When a restructured, fluorinated β-Ga2O3(010) surface bearing terminal and bridging fluorine, after uptake of 2.9 HF molecules per nm² (A = 1.37 nm² per surface cell) is calculated with r2SCAN+rVV10 (remark: a rebuilt layer, which a real surface needn't reach), the mean net atomic charge (Bader) of added H with 1 O neighbours is 0.66 e and the mean H-O bond length for added hydrogen bonded to 1 O is 0.999 Å.